Computed values

CoFeCeP₂ (#119); PET-OMat-S (machine-learned potential) (remark: without LO-TO splitting); highest zone-center phonon frequency: 388 cm⁻¹
Zn₅MgO₆ (#157); MACE-MPA-0 (machine-learned potential) (remark: without LO-TO splitting); highest zone-center phonon frequency: 506 cm⁻¹